* AsIn, Co_i defect: HSE06 (remark: further charges may be stable) transition level above valence band (+2/+1) 0.11 eV, transition level below conduction band (+2/+1) 0.31 eV
* GaNbO4 [#12], Cl_O defect, 4i site at (0.14, 0, 0.02), under the growth conditions most favorable for the defect: r2SCAN with HSE06 band edges formation energy with Fermi level at valence band top (charge +1) -2.19 eV, formation energy with Fermi level at valence band top (charge 0) 1.99 eV
* CeIrSi2 [Cmcm]: r2SCAN field gradient Vzz (Ir) -3.80 ×10²¹ V/m², field gradient's asymmetry (Ir) 0.85, quadrupole coupling size (Ir) 74.9 MHz, highest NQR line (Ir) 41.8 MHz
* kieserite-type MgSeO4·H2O [C2/c], at 300 K: r2SCAN frequency below which heat is carried in 100 nm grains (90%) 207 cm-1
* GaAl3As4 [P-43m], interstitial Al: r2SCAN with HSE06 band edges (remark: further charges may be stable) transition level above valence band (+3/+1) 0.45 eV, transition level below conduction band (+3/+1) 1.45 eV
* MgNi2O4 [C2/m]: HSE06 calculated least direct gap 1.58 eV
* Ba2O6TiZr [#225], Eu_Ba defect, under the most favorable growth conditions for the defect: r2SCAN with HSE06 band edges formation energy with Fermi level at valence band top (charge +2) -1.41 eV, formation energy with Fermi level at valence band top (charge +1) -1.48 eV, formation energy with Fermi level at valence band top (charge 0) 0.54 eV
* Cl4H8Si5 [#82]: r2SCAN+rVV10 rms displacement along one axis at 298 K (Si) 0.149 Å, rms displacement along one axis at 298 K (H) 0.236 Å, rms displacement along one axis at 298 K (Cl) 0.174 Å
* rhombohedral perovskite AlLaO3, F_O-N_O associate: r2SCAN (remark: the host may rearrange around F_O–N_O(+3); the host may rearrange around F_O–N_O(+2)) transition level above valence band (+3/+2) 0.24 eV
* AlCa2Ir2 [#71], 193Ir Mössbauer spectroscopy: r2SCAN quadrupole splitting (Ir) -5.39 mm/s, field gradient Vzz (Ir) -34.5 ×10²¹ V/m², field gradient's asymmetry (Ir) 0.27
* In4Ge [C2/m]: r2SCAN energy above hull 129 meV/atom
* CaMg2Pt [#62]: r2SCAN field gradient Vzz (Pt) 15.7 ×10²¹ V/m², field gradient's asymmetry (Pt) 0.42